First-principles data

Compound  Space group  Case  Theory  Remark  Result  experimental value
Ti$_{3}$S$_{4}$SeTe  P3m1  -  r2SCAN+D3(BJ)  -  V/N 20.7 A^3/atom  -
Al$_{2}$Ga$_{2}$BP$_{5}$  R3m  at the lattice parameters of Ga$_{2}$Al$_{2}$BAs$_{5}$  DFT-HSE06  -  calculated min. direct gap 1.423 eV  -
PtSnTiSe$_{6}$  P312  under an applied pressure of 4 GPa  rev-vdW-DF2  -  V/N 21.5 A^3/atom  -
Ru$_{8}$Ir  I4/mmm  -  DFT-HSE06  -  density of electronic states g(E) within roughly 0.2 eV on either side of the Fermi level 0.808 states/eV per atom  -
tin monoxide  Pmn2$_{1}$  [001], [010] shear strain component = +1.8%  HSE06+D3(BJ)  -  calculated band gap 2.06 eV  unstrained SnO (P4/nmm): band gap 0.7 eV
Si$_{3}$GeC$_{2}$  Cmc2$_{1}$  +0.5% uniaxial deformation along [100]  MACE-MPA-0 (machine-learned potential)  -  V/N 13.5 A^3/atom  -
Zn$_{2}$Cd$_{2}$SeTe$_{3}$  P$\bar{4}$m2  -  MACE-MPA-0 (machine-learned potential)  -  lowest optical phonon frequency at Γ (imaginary shown as negative) 29.44 cm^-1  -
Zn$_{2}$Mn$_{2}$N  P4/mmm  -  DFT-PBEsol  doubtful  magnetic moment per atom 0.85 μ_B/atom  -
GaFeMn$_{6}$O$_{2}$  Fm$\bar{3}$m  -  rMS-RPBEl  doubtful: it includes the strain energy of another functional's geometry  formation enthalpy -0.29 eV per atom  -
Ir$_{2}$TiWO$_{8}$  Cmm2  -0.5% biaxial strain parallel to (100)  DFT-PBEsol  -  calculated min. direct gap 0.721 eV  -
CuSe$_{2}$Br$_{6}$  P$\bar{1}$  under an applied pressure of 1 GPa  DFT (LDA)  -  density of electronic states g(E) within roughly 0.2 eV on either side of the Fermi level 0.394 states/eV per atom  -
Nb6ZnBi2  P-62m  on the lattice of Zr6ZnBi2  DFT-PBEsol  -  density of electronic states g(E) within roughly 0.2 eV on either side of the Fermi level 0.813 states/eV per atom  -
Al$_{9}$Cu$_{4}$Ni$_{2}$  P$\bar{3}$m1  under an applied pressure of 10 GPa  optB88-vdW  -  calculated band gap 0.00 eV  -
silver tetrachloroaurate  C2/m  at the lattice parameters of AgAuBr$_{4}$  PBE0-1/3  -  strong-absorption onset (α = 10 μm⁻¹) 3.736 eV; R at 589 nm 9.023 %; index of refraction n for 589 nm light 1.859; 589 nm extinction coefficient 0.000; index of refraction n for 193 nm light 1.777; 193 nm extinction coefficient 0.571  -
AlOCl  -  sheet  HSEsol  -  E$_{vac}$ − E$_{CBM}$ 1.45 eV  -
SnSiGeO$_{6}$  P1  +0.8% biaxial strain parallel to (010)  DFT-r2SCAN  -  cell length a 4.917 angstrom; b 5.165 angstrom; unit-cell parameter c 5.802 angstrom; ρ 4.021 g/cc; average distance from each atom to its closest neighbor 1.699 angstrom; minimum first-shell distance around Si 1.615 angstrom  -
Al3Co  Immm  -  DFT-r2SCAN  -  ρ 3.852 g/cc; average distance from each atom to its closest neighbor 2.420 angstrom; cell length a 2.620 angstrom; b 3.998 angstrom; unit-cell parameter c 11.51 angstrom; average distance from the Al site to its 8 nearest neighbors 2.662 angstrom  -
Hg$_{3}$Mg$_{5}$  Cmmm  -  BEEF-vdW  -  density of electronic states g(E) within roughly 0.2 eV on either side of the Fermi level 0.336 states/eV per atom  -
NdNiAl2  Cmcm  -  PBEsol+DMFT  -  largest local d moment surviving at long times in the paramagnet 0.027 μ_B; instantaneous d-shell moment (maximum over sites) 0.980 μ_B; quasiparticle mass enhancement 1/Z 1.038  -
Al$_{2}$Zn$_{3}$S$_{5}$Se  R3  +2% biaxial strain parallel to (0001)  DFT-PBEsol  -  hole effective mass m$_{h}$* harmonically averaged over directions 1.218 mₑ; median energy of optical excitations 5.986 eV; ΔE vs. the undeformed cell 4.403 meV atom⁻¹; average in-plane stress (tensile positive) 1.851 GPa  -
GaIn$_{3}$P$_{2}$Sb$_{2}$  Cm  -  LAK  doubtful: it includes the strain energy of another functional's geometry  formation enthalpy -0.32 eV per atom  -
SrBaO$_{2}$  P$\bar{6}$m2  +1% uniaxial deformation along [11$\bar{2}$0]  rigid-ion Morse (force field)  -  V/N 19.0 A^3/atom  -
PdPtHf$_{4}$  P4/mmm  -  MACE-MPA-0 (machine-learned potential)  -  V/N 19.4 A^3/atom  -
NaBiAg2Cl6  R3  at 6 GPa  DFT-HSE06  -  V/N 22.6 A^3/atom  -